We ran r²SCAN on Fe6NiIr (Cmmm) and found that its magnetization is 2.26 T and its spin polarization at the Fermi level is -47 %.

When RbSrRu2O8 (C2/m) is calculated with r²SCAN, the magnetization is 0.16 T and the spin polarization at the Fermi level is 100 %.

We ran r²SCAN on YMnCuSi2 (I-4m2) and found that its magnetization is 0.50 T and its spin polarization at the Fermi level is -38 %.

When Fe$_{7}$Ge$_{3}$ (C2/m) is calculated with r²SCAN, the magnetization is 1.71 T and the spin polarization at the Fermi level is -29 %.

When V$_{2}$Mn$_{3}$Ru$_{3}$ (R3m) is calculated with r²SCAN, the magnetization is 0.74 T and the spin polarization at the Fermi level is 39 %.

When Ti$_{5}$Co$_{4}$Cu (P4/mmm) is calculated with r²SCAN, the magnetization is 0.22 T and the spin polarization at the Fermi level is 42 %.

When WFe$_{2}$Ni$_{2}$ (C2/m) is calculated with r²SCAN, the magnetization is 1.02 T and the spin polarization at the Fermi level is -51 %.

When KLiIrCl$_{6}$ (P$\bar{3}$1c) is calculated with r²SCAN+rVV10, the magnetization is 0.050 T.